| Crystal | Symmetry | Method | Remark | Bulk modulus [GPa] | measured |
|---|---|---|---|---|---|
| scandium hafnium nitride (ScHf3N) | Cmcm, No. 63 | PET-OMat-S (machine-learned potential) | - | 110 | - |
| Fe6SnGe2Si3 | P3m1, No. 156 | PET-OMat-S (machine-learned potential) | - | 147 | - |
| cubic strontium titanium oxide | - | PBE+U | - | 166 | bulk modulus = 176 GPa |
| ordered W0.25Mo0.75N | P-6m2, No. 187 | PET-MAD-S 1.6 (machine-learned potential) | - | 275 | - |
| ordered Mg2.5Zn0.5Al | Amm2, No. 38 | SevenNet-l3i5 (machine-learned potential) | - | 45 | - |
| molybdenum tungsten oxide (Mo2WO9) | Cmmm, No. 65 | MACE-MPA-0 (machine-learned potential) | - | 153 | - |
| indium aluminum nitride (InAl5N6) | Cm, No. 8 | DFT (PBEsol) | - | 188 | - |
| Sc3In2N5 | C2/m | PET-OMat-S (machine-learned potential) | - | 178 | - |
| ordered Mg0.5Zn0.5In2O4 | F-43m, No. 216 | DFT (PBEsol) | - | 147 | - |
| Zr3TaC4 | Pm-3m | DFT (PBEsol) | - | 263 | - |
| yttrium niobate | P2/c, No. 13 | DFT (PBEsol) | - | 161 | - |
| Hf3Zr2S10 | C2/m | MACE-MPA-0+D3(BJ) (machine-learned potential) | - | 47 | - |
| Ag-In-Sn compound AgInSn | Cm, No. 8 | PET-OMat-S (machine-learned potential) | - | 47 | - |
| Ge11Si | P3m1, No. 156 | PET-OMAD-S (machine-learned potential) | - | 66 | - |
| HfZrO4 | C2/m | SevenNet-l3i5 (machine-learned potential) | - | 179 | - |
| Si3SnGe2 | Cm, No. 8 | PET-OMat-S (machine-learned potential) | - | 64 | - |
| CdHgSTe | R3m | Stillinger-Weber (force field) | - | 51 | - |
| ordered In0.5Al0.5P | Cm, No. 8 | DFT (r2SCAN) | - | 79 | - |
| CsRbMnHgF6 | F-43m | PET-OMat-S (machine-learned potential) | doubtful: the cell is unstable against strain in DFT | 54 | - |
| Cu2InAl3 | Fmm2 | PET-OMat-S (machine-learned potential) | - | 83 | - |
| ordered PdTe0.5Se1.5 | P21, No. 4 | SevenNet-l3i5 (machine-learned potential) | - | 21 | - |
| orthorhombic cadmium orthostannate | - | DFT (r2SCAN) | - | 156 | - |
| TaReS2Te2 | Imm2, No. 44 | MACE-MPA-0 (machine-learned potential) | - | 65 | - |
| ordered SnSe1.25S0.75 | Cm, No. 8 | MACE-MPA-0+D3(BJ) (machine-learned potential) | - | 31 | - |
| SnSi2Ge3 | P3m1, No. 156 | DFT (PBEsol) | - | 69 | - |
| In3GaSe3S | Cm | SevenNet-l3i5+D3(BJ) (machine-learned potential) | - | 30 | - |
| lanthanum bismuth antimonide (La4BiSb) | I4mm, No. 107 | SevenNet-0 (machine-learned potential) | - | 52 | - |
| Ga2BAl3As6 | P31m, No. 157 | SevenNet-0 (machine-learned potential) | - | 68 | - |
| ordered Hf0.2Ti0.8N | Immm, No. 71 | SevenNet-0 (machine-learned potential) | - | 286 | - |
| tungsten chromium silicide (WCrSi4) | C2/m, No. 12 | SevenNet-l3i5 (machine-learned potential) | - | 209 | - |
| ordered InGa0.5Al0.5O3 | P-6m2, No. 187 | DFT (PBEsol) | - | 192 | - |
| Mn-Zn-Al compound Mn2ZnAl | P4/mmm, No. 123 | PET-OMat-S (machine-learned potential) | - | 103 | - |